Simulation summary

## Ru(0001)-(2×2) with 0.25 ML of O in hcp sites, surface Ru atom (bonded to O and 9 Ru, and to 2 C of the adsorbate; 0.9 Å below the adsorbate-free surface's top heavy atom) beside intact adsorbed CoCp(CO)2, adsorption density 0.99 nm⁻²
PBEsol ΔSCF on r²SCAN+rVV10 geometries results
remark: its lab check passed, but had no case like this
Ru 3d5/2 BE (vs. EF, one-point calibration to experiment): 280.19 eV
Ru 3d5/2 binding energy shift relative to the substrate peak: 0.20 eV